DFT results

AlB2-type ScB2 (space group P6/mmm) by LDA => density of states N(E) averaged over approximately EF ± 0.4 eV 0.304 states/eV per atom